Computed values

PBE0-D3(BJ) run on the gas-phase reaction V(SMe)4 → V(SMe)3 + SMe finished: V-S bond length to the leaving ligand in the reactant = 2.202 Å, sum of Wiberg-Mayer bond orders to the leaving ligand = 1.07, compliance-based force constant of the bond that breaks = 212 N/m, total Bader charge of the departing ligand in the reactant complex = -0.40 e, bond snapping energy (electronic, unrelaxed fragments) = 285 kJ mol⁻¹
PBE0-D3(BJ) run on gas-phase reaction V(SH)4 → V(SH)3 + SH finished: V-S bond length to the leaving ligand in the reactant = 2.211 Å, sum of Wiberg-Mayer bond orders to the leaving ligand = 1.09, compliance-based force constant of the bond that breaks = 214 N/m, total Bader charge of the departing ligand in the reactant complex = -0.41 e, bond snapping energy (electronic, unrelaxed fragments) = 274 kJ mol⁻¹